Computed values

Q: What does r2SCAN give for C_O–Cl_O in monoclinic zirconia (P21/c) (in its lowest form at each charge) (remark: not checked against measurements)?
A: The relaxation volume (charge -1, Fermi level at the valence band top) is 25.2 Å³, the relaxation volume (charge -1, Fermi level at the conduction band bottom) is 25.1 Å³, the slope of the formation energy with tensile biaxial strain in the (001) plane (charge -1, Fermi level at the valence band top) is -157 meV/% and the slope of the formation energy with tensile strain under uniaxial stress along [100] (charge -1, Fermi level at the valence band top) is -227 meV/%.

Q: What does optB88-vdW//rev-vdW-DF2 give for the reaction Mo(N(CH3)2)* → Mo* + N(CH3)2* on Mo/Si-terminated tetragonal MoSi2(110) (remark: the same calculation in rev-vdW-DF2 missed its lab check)?
A: The activation barrier from the adsorbed reactant is 0.97 eV.

Task: estimate the r2SCAN result for Ta migration by the vacancy mechanism in ScAl (Pm-3m) (on Sc's site, paired with a vacancy of Sc) (remark: not checked against measurements).
Answer: solute-vacancy binding energy (positive if they attract) 0.20 eV

Task: estimate the transition-state theory on HSE06-D3(BJ)//r2SCAN+rVV10 with a CCSD(T) cluster correction result for the reaction Si-H* + AlMe3 → Si-AlMe2* + CH4 (ligand exchange on a hydrogen-ended surface) on 4H-SiC(0001) fully terminated by H on the top-layer Si atoms, one per atom (0.98 nm² cell) (remark: not checked against measurements; on the hexagonally stacked one of this polytype's two terraces).
Answer: log10 of the rate constant of crossing the barrier in s⁻¹ (from the adsorbed state, 300 °C) -4.8 and log10 of the rate constant of crossing the barrier in s⁻¹ (from the adsorbed state, 400 °C) -2.3

Task: estimate the HSE06 ΔSCF on r2SCAN geometries result for Au_i in wurtzite gallium nitride (charge +1, atom: Ga with 3 N at 1.87 to 2.05 Å, 1 Au at 2.26 Å and 2 Ga at 2.53 Å, part of the defect) (remark: such values missed their lab check, which had only other elements).
Answer: core-level Ga 2p binding-energy shift (relative to the perfect crystal) 1.27 eV

Task: estimate the B3LYP-D4/C-PCM result for the aqueous cleavage of the Si-O bond of Si(OH)3-OPO(OH)2 (a cluster model of phosphosilicate glass) by OH⁻ with N(CH3)4⁺ (3 further explicit waters, etchant at 1 mol/L, its parts already together, associative path) (remark: this method missed its lab check).
Answer: Gibbs energy rise at 25 °C (between the two points that set ωB97M-V's barrier) 74.5 kJ/mol

Task: estimate the r2SCAN+rVV10 result for atomic N on the Cl-terminated Ge(111) surface, with every outermost Ge atom capped by one Cl (coverage 0.80 per nm²) (remark: a bond of the surface opens).
Answer: shortest bond from adsorbate N to surface Ge 1.88 Å

Q: What does HSE06 ΔSCF give for an O atom (bonded to 2 Si at 1.62 to 1.64 Å with an angle of 131°; 4.7 Å from the defect's centre; 0.9 Å into the amorphous SiO2 from the Si0.75Ge0.25/SiO2 interface at the channel's upper face) at a Si vacancy with added 4 H (charge 0; 3.0 Å into the Si0.75Ge0.25 from the Si0.75Ge0.25/SiO2 interface at the channel's upper face) in a stack of HfO2/SiO2 on Si0.75Ge0.25(001) strained to Si (remark: atoms' shifts narrowly missed their lab check; one small model of the interface; the alloy is an ordered stand-in)?
A: The core-level O 1s binding-energy shift (relative to the same atom without the defect) is 0.04 eV.

Task: estimate the HISS + one-dimensional multiphonon theory with HSE06 coupling result for N on O's site in rhombohedral LaAlO3 (R-3c) (net spin 1 μB at charge 0 and 0 μB at charge -1) (remark: from an extrapolated curve; other routes probably dominate; such values missed their lab check badly, and real capture can be far faster).
Answer: direct multiphonon capture cross-section at 300 K (hole capture at charge -1) 2.1e-20 cm²

Q: What does PBEsol on rescaled r2SCAN geometries give for an isolated [100] wire in vacuum, 0.93 nm in diameter, of orthorhombic zirconium disilicide (ZrSi2) (Cmcm) (15 atoms per repeat, as Zr5Si10) (remark: not checked against measurements; partly reconstructed from the ideal cut)?
A: The excess energy over the bulk crystal (0 K) is 0.872 eV/atom and the excess energy per nominal surface area (0 K) is 1.98 J/m².

Task: estimate the DD-r2SCAN result for La on Hf's site next to Ta on Hf's site in HfO2 (Pca21) (in its lowest form at each charge) (remark: its two charges lie on unlike sites or axes; not checked against measurements).
Answer: transition level above valence band (0/-1) 5.18 eV, pressure coefficient of the transition level's height above the valence band (0/-1) 15 meV/GPa and pressure coefficient of the transition level's depth below the conduction band (0/-1) -3 meV/GPa

Task: estimate the ωB97M(2) with measured sublimation enthalpies result for the reaction Ru(dmbd)(CO)3(g) + 3 CH3OH(g) → Ru(s) + dmbd(g) + 6 HCHO(g) (dmbd: 2,3-dimethylbutadiene) (remark: the same calculation in ωB97M-V missed its lab check).
Answer: reaction enthalpy at 298 K 5.28 eV

Task: estimate the r2SCAN result for an O atom (bonded to 1 In, 1 Ga and 1 Zn; 3.22 Å from the defect) at an O vacancy holding one H (charge +1; as H on metal; the missing O was bonded to 1 In and 3 Zn; nearest metals Zn at 1.8 Å, Zn at 1.8 Å, Zn at 2.0 Å, In at 2.4 Å and Ga at 3.6 Å) in amorphous InGaZnO_x (In/Ga/Zn molar ratio 1/1/4) (remark: such values missed their lab check; a learned potential made the glass).
Answer: quadrupole coupling C_Q of ¹⁷O 3.59 MHz and field-gradient asymmetry η 0.18

Task: estimate the RPBE//rev-vdW-DF2 result for cyclo[C(CH2)CCCHCH] on the Al-terminated D0₂₃-ZrAl3 (110) facet (remark: the same calculation in rev-vdW-DF2 missed its lab check).
Answer: formation energy (against CH4(g) and H2(g)) 8.26 eV

Q: What does r2SCAN give for 4H-SiC (P63mc) with In on 1.56% of the Si sites (7.6×10²⁰ cm⁻³) (periodic array of neutral dopants, site beside 4 C (hexagonal), at the undoped r2SCAN lattice, a competing form, moved to the site beside 4 C (quasi-cubic), site symmetry 3m) (remark: not checked against measurements)?
A: The energy relative to the preferred form with site symmetry 3m is 0.04 eV, the mean nearest-neighbor distance of In is 2.125 Å, the shortest nearest-neighbor distance of In is 2.112 Å, the longest nearest-neighbor distance of In is 2.130 Å, the displacement of In from the lattice site is 0.02 Å and the magnetic moment per dopant is 0.23 μB.

Q: What does rev-vdW-DF2 give for an adlayer of CH on Al-terminated Ni2Al3(10-11) (1.21 nm² cell) (remark: lies above a mixture of thinner and denser layers in rev-vdW-DF2)?
A: The work function (9.1 per nm²) is 3.77 eV and the mean Bader charge per adsorbate (9.1 per nm²) is -2.13 e.

Q: What does r2SCAN give for Zn on Al's site next to interstitial H in α-Al2O3 (R-3c) (net spin 0 μB at charge 0 and 1 μB at charge -1, in a metastable form at charge -1) (remark: one charge is never the lowest (negative U); this method missed its lab check)?
A: The transition level above valence band (0/-1) is 5.95 eV and the transition level below conduction band (0/-1) is 1.20 eV.

Task: estimate the HSE06 + transition-state theory with a kT/h prefactor result for an O vacancy near the interface of Al2O3 on Al0.25Ga0.75N(0001) (1.1 Å into the amorphous Al2O3 from interface 1, the Ga face, (0001), of Al0.25Ga0.75N against Al2O3, total charge +2, reaction: H in the O vacancy + H on a nearby anion → the vacancy + H2) (remark: one path at one site in one model; not checked against measurements).
Answer: log10 of the zero-point-corrected reverse rate per second (at 125 °C) 9.9 and log10 of the zero-point-corrected reverse rate per second (at 400 °C) 11.4

Task: estimate the TASK result for oxygen vacancy near the a-HfO2/a-SiO2 interface (2.0 Å into the amorphous HfO2 from interface 1) (remark: one site in one model; the same calculation in HSE06 missed its lab check).
Answer: transition level above valence band of amorphous HfO2 (0/-1) 4.11 eV

Task: estimate the PBEsol on rescaled r2SCAN geometries result for a free-standing 1.16 nm thick (0001) film of Ti (P63/mmc) (5 atomic layers) (remark: this method missed its lab check on elements' work functions).
Answer: work function 4.58 eV

Task: estimate the RPBE on r2SCAN geometries result for vacancy-assisted calcium migration in cubic rhodium aluminide (RhAl) (Pm-3m) (on Rh's site, paired with a vacancy of Rh, rich limits set by the pure elements or spontaneous vacancies, ignoring other compounds) (remark: the same calculation in r2SCAN missed its lab check; may not be converged with the cell's size; an upper bound; diffusion in real samples may be far faster).
Answer: activation energy of diffusion with equilibrium vacancies (Rh-rich) 4.56 eV and activation energy of diffusion with equilibrium vacancies (Al-rich) 2.97 eV

Q: What does r2SCAN give for hexagonal zinc oxide (ZnO) (P63mc) (wurtzite structure, under a constant hydrostatic pressure of 8 GPa, in tension along [0001], other stresses relaxed, stress and strain counted from the hydrostatic state)?
A: The true tensile stress (at 15% tensile strain) is 30.0 GPa, the true tensile stress (at 17.5% tensile strain) is 35.6 GPa, the true tensile stress (at 20% tensile strain) is 40.1 GPa, the true tensile stress (at 22.5% tensile strain) is 42.1 GPa, the true tensile stress (at 23.8% tensile strain) is 41.0 GPa and the true tensile stress (at 25% tensile strain) is 32.9 GPa.

Task: estimate the r2SCAN result for cleavage through a sheet of Mo on Rh sites in the (111) plane of Rh (Fm-3m) (4.0 Mo per nm² or 1 per 4 primitive cells of the plane, neutral cell, cut between atomic planes 2.19 Å apart, with Mo in the crystal before cleaving) (remark: r2SCAN probably overstates the clean faces' magnetism).
Answer: Bader charge of Mo 1.04 e, shortest Mo-Rh distance 2.674 Å and expansion normal to the sheet 0.05 Å

Q: What does DLPNO-CCSD(T)/CBS//B3LYP-D4 plus ωB97M-V/SMD solvation give for the aqueous cleavage of the Si-H bond of SiH2(GeH3)-H (a cluster model of SiGe) by F⁻ with NH4⁺ (3 further explicit waters, etchant at 1 mol/L, its parts already together, associative path) (remark: this method missed its lab check)?
A: The Gibbs energy of the reactant complex relative to the separated reactants (25 °C) is 36.0 kJ/mol, the Gibbs energy of the first transition state relative to the separated reactants (Si-F forms, 25 °C) is 77.2 kJ/mol, the Gibbs energy of the intermediate relative to the separated reactants (adduct, 25 °C) is 51.8 kJ/mol, the Gibbs energy of the second transition state relative to the separated reactants (Si-H breaks and H transfer, 25 °C) is 103.1 kJ/mol and the Gibbs energy of the product complex relative to the separated reactants (25 °C) is -14.6 kJ/mol.